| compound | space group | case | functional | remark | ω$_{max}$(Γ) [1/cm] |
|---|---|---|---|---|---|
| SBr | Aea2 | at 6 GPa | PET-OMat-S+D3(BJ) (machine-learned potential) | without LO-TO splitting | 532 |